Formula; Method; Spacing [Å]
gold(111) coating on lanthanum scandate (001); r2SCAN+rVV10; 2.32